DFT results

Q: What does HSE06 give for Re<sub>Ga</sub> in β-gallia (C2/m) (charge +2, spin 1, on the Ga site with 6 O at a mean 2.00 Å, about C1 symmetry, nucleus: Ga with 4 O at 1.82 to 1.87 Å, 3.4 Å from the atom with the most spin)?
A: The e²qQ/h for ⁶⁹Ga is 20.7 MHz, the EFG asymmetry parameter η is 0.10, the net spin within the atom's Voronoi cell is 0.007 electrons, the site-projected net spin of s character (PAW sphere) is 0.003 electrons, the N<sub>p</sub>↑ − N<sub>p</sub>↓ in the atom's PAW sphere is 0.004 electrons and the integrated d spin density inside the atomic PAW sphere is 0.002 electrons.

Task: estimate the PBEsol on HSE06 geometries result for B<sub>Ga</sub>-Be<sub>i</sub> in wurtzite gallium(III) nitride (charge +1, spin 1/2, about Cs symmetry, nucleus: Ga with 4 N at 1.93 to 1.95 Å, 4.81 Å from the atom with the most spin, mean of 2 alike) (remark: this charge is never the stable one).
Answer: e²qQ/h for ⁶⁹Ga 2.49 MHz and net spin within the atom's Voronoi cell 0.006 electrons